magnesium hexafluorogermanate (R-3) by DFT (r2SCAN) => mean Bader basin volume (Mg) 4.5 Å³, mean Bader basin volume (Ge) 5.3 Å³, mean Bader basin volume (F) 14.2 Å³
Ca2MgSn8 (P4/mmm) by DFT (r2SCAN) => mean Bader basin volume (Ca) 14.4 Å³, mean Bader basin volume (Mg) 7.6 Å³, mean Bader basin volume (Sn) 32.6 Å³